Compound & Space group & Theory & Im ε_inter at ħω = 3 eV & Im ε_inter at ħω = 5 eV \\
\hline
YPtP & P63/mmc & DFT (r2SCAN) & 7.0 & 8.1 \\